First-principles data

formula, space group, system, method, remark, substitutional energy [eV]
scandium tantalate, I-4m2, "N_O center (next to 1 Sc and 2 Ta), site fraction 1/20", SevenNet-0 (machine-learned potential), -, 4.80
moissanite-6H (silicon carbide), -, "Bi_Si center (site 1 of 3), site fraction 1/24", PET-OMat-S (machine-learned potential), -, 5.50
B2 nickel monoaluminide, Pm-3m, "Si_Al center, site fraction 1/16", PET-MAD-S 1.6 (machine-learned potential), -, 0.52
MoW₃Se₄Te₄, Pm, "Ta_W center (next to 4 Se, 2 Te and 2 W), site fraction 1/6", rVV10, -, -0.79
IrNbTa₂, Fm-3m, "W_Nb center, site fraction 1/8", PET-MAD-S 1.6 (machine-learned potential), -, 0.11
ScNaO₂, R-3m, "Sr_Na center, +4.5% biaxial strain in the (0001) plane, 1/7 doping", DFT (PBEsol), -, 0.07
Ti₂ZrSr₃O₉, P-3, "Nb_Ti center, site fraction 1/6", PW91, doubtful: it includes the strain energy of another functional's geometry, 1.85
wurtzite InP, P63mc, "Pb substituting for In, 1 in 18", PBE+D3(BJ), doubtful: it includes the strain energy of another functional's geometry, 1.38